* Hg<sub>7</sub>Se<sub>6</sub>Te [R3m], 1.5 GPa: Stillinger-Weber (force field) wavenumber of the lowest-lying optical phonon at the Brillouin zone centre (negative if imaginary) 18.12 1/cm
* BaMnWO<sub>6</sub> [P312], -2% [11-20] uniaxial strain: DFT-HSE06 wavenumber of the lowest-lying optical phonon at the Brillouin zone centre (negative if imaginary) 73.86 1/cm
* NaLi2AcP2 [P-3m1], -3% biaxial strain in the (0001) plane: DFT-PBEsol wavenumber of the lowest-lying optical phonon at the Brillouin zone centre (negative if imaginary) 107.1 1/cm
* In2Al2NP3 [Amm2], -3% biaxial strain in the (001) plane: MACE-MPA-0+D3(BJ) (machine-learned potential) wavenumber of the lowest-lying optical phonon at the Brillouin zone centre (negative if imaginary) 49.54 1/cm
* BaSrLa<sub>2</sub>Ag<sub>8</sub> [Immm]: DFT-PBEsol wavenumber of the lowest-lying optical phonon at the Brillouin zone centre (negative if imaginary) 24.50 1/cm
* Cd<sub>4</sub>Co [I4/m]: PET-OMat-S (machine-learned potential) wavenumber of the lowest-lying optical phonon at the Brillouin zone centre (negative if imaginary) 47.59 1/cm
* B<sub>3</sub>N<sub>2</sub>P [P3m1]: DFT-r2SCAN wavenumber of the lowest-lying optical phonon at the Brillouin zone centre (negative if imaginary) 265.1 1/cm
* GeZr<sub>2</sub>TiO<sub>8</sub> [Cmm2]: DFT-PBEsol wavenumber of the lowest-lying optical phonon at the Brillouin zone centre (negative if imaginary) 36.45 1/cm
* ZrSe2 [R-3m]: GFN1-xTB (tight binding) (remark: doubtful: it relaxed to a cell whose proportions differ from the given one's by over 8%) wavenumber of the lowest-lying optical phonon at the Brillouin zone centre (negative if imaginary) 19.75 1/cm
* MnCoIrSn [Pmmm]: MACE-MPA-0 (machine-learned potential) wavenumber of the lowest-lying optical phonon at the Brillouin zone centre (negative if imaginary) 105.2 1/cm
* BaAs2Sb [C2/m]: DFT (LDA) wavenumber of the lowest-lying optical phonon at the Brillouin zone centre (negative if imaginary) 29.19 1/cm
* Ti<sub>4</sub>NiPd [Cmmm]: DFT-HSE06 wavenumber of the lowest-lying optical phonon at the Brillouin zone centre (negative if imaginary) 90.19 1/cm
* PtAg<sub>3</sub> [Pm-3m], +1% [111] uniaxial strain: DFT-PBEsol wavenumber of the lowest-lying optical phonon at the Brillouin zone centre (negative if imaginary) 115.6 1/cm
* AlSc3O6 [R3]: MACE-MPA-0 (machine-learned potential) wavenumber of the lowest-lying optical phonon at the Brillouin zone centre (negative if imaginary) 202.7 1/cm
* TiHfZr2 [P4/mmm]: DFT-PBEsol wavenumber of the lowest-lying optical phonon at the Brillouin zone centre (negative if imaginary) 97.14 1/cm, ρ<sub>ph</sub>(300 K) in the ab plane 37.21 micro-ohm cm, phonon resistivity ρ<sub>ph</sub> parallel to c at room temperature 38.56 micro-ohm cm, dimensionless electron–phonon coupling λ<sub>el</sub>-ph 1.322, electron mean free path at room temperature 1.743 nm
* AgBiSTe [R3m]: DFT-r2SCAN wavenumber of the lowest-lying optical phonon at the Brillouin zone centre (negative if imaginary) 54.94 1/cm, average high-frequency dielectric constant 19.72, polarization-averaged long-wavelength refractive index 4.441